According to DFT (PBEsol), SrCd4 [I4/mmm] has a density ρ of 6.926 g/cm^3, an average nearest-neighbor distance ⟨d_NN⟩ of 2.948 Å, a lattice parameter a of 4.526 Å, a lattice parameter c of 12.57 Å and a Cd-site bond distance averaged over the first neighbor shell of 2.858 Å.

At the DFT (PBEsol) level, ScCu2Si2 [I4/mmm] shows a density ρ of 5.305 g/cm^3, an average nearest-neighbor distance ⟨d_NN⟩ of 2.421 Å, a lattice parameter a of 3.777 Å, a lattice parameter c of 10.01 Å and a mean distance between the scandium site and the 16 closest atoms of 3.019 Å.

According to DFT (PBEsol), RuOsSi2 [P4/mmm] has a density ρ of 11.52 g/cm^3, an average nearest-neighbor distance ⟨d_NN⟩ of 2.534 Å, an Os–neighbour distance averaged over the 8 closest atoms of 2.534 Å and a Ru–neighbour distance averaged over the 8 closest atoms of 2.534 Å.

According to DFT (PBEsol), Ru3SiO8 [Immm] has a density ρ of 6.542 g/cm^3, an average nearest-neighbor distance ⟨d_NN⟩ of 1.851 Å, a lattice parameter a of 5.867 Å, a b lattice parameter of 6.271 Å, a lattice parameter c of 6.338 Å and a Si–neighbour distance averaged over the 6 closest atoms of 1.801 Å.

At the DFT (PBEsol) level, ScYAl2N4 [P4mm] shows a density ρ of 4.638 g/cm^3, an average nearest-neighbor distance ⟨d_NN⟩ of 1.995 Å, a lattice parameter a of 3.197 Å, a lattice parameter c of 8.543 Å and a mean distance between the yttrium site and the 6 closest atoms of 2.287 Å.

According to DFT (PBEsol), Cd2C [Fm-3m] has a density ρ of 8.100 g/cm^3, an average nearest-neighbor distance ⟨d_NN⟩ of 2.508 Å, a lattice parameter a of 5.791 Å and a mean distance between the cadmium site and the 4 closest atoms of 2.508 Å.

At the r2SCAN meta-GGA level, HfTiC [R3m] shows a density ρ of 8.959 g/cm^3, an average nearest-neighbor distance ⟨d_NN⟩ of 2.170 Å, a lattice parameter a of 3.192 Å and a lattice parameter c of 15.02 Å.

According to DFT (PBEsol), ordered Cs0.25Rb0.75F [Pm-3m] has a density ρ of 4.141 g/cm^3, an average nearest-neighbor distance ⟨d_NN⟩ of 2.857 Å, a lattice parameter a of 5.714 Å, a Cs–neighbour distance averaged over the 6 closest atoms of 2.857 Å and a Rb–neighbour distance averaged over the 6 closest atoms of 2.857 Å.